PdZrO4 [P2/c], neutral O vacancy by r2SCAN => net moment change per monovacancy (ΔM<sub>vac</sub>) 0.00 μB
TlScHfSe<sub>4</sub> [Pnma, orthorhombic], (001) face by r2SCAN => surface energy 0.27 J/m^2